IrNi<sub>3</sub>Ge<sub>2</sub> (Pmc2<sub>1</sub>, no. 26) | r²SCAN | mean Bader charge (Ni) 0.00 e | mean Bader charge (Ir) -0.58 e | mean Bader charge (Ge) 0.29 e
ScY<sub>2</sub>CSb (P4/mmm, no. 123) | r²SCAN | absorption of a small sphere in water (400 to 700 nm) 18 μm²/μm³ | absorption of a small sphere in water (700 to 1350 nm) 9.1 μm²/μm³
Co<sub>3</sub>AsO<sub>8</sub> (C2/m, no. 12) | r2SCAN+U | energy above hull 139 meV/atom | density 5.10 g/cm³
CuSiF6·4H2O (P21/c) | r2SCAN+rVV10 shifted to the HSE06 gap | refractive index at 589 nm (at 5° from a) 1.42 | refractive index at 589 nm (along b) 1.42 | refractive index at 589 nm (nearly perpendicular to the ab plane) 1.43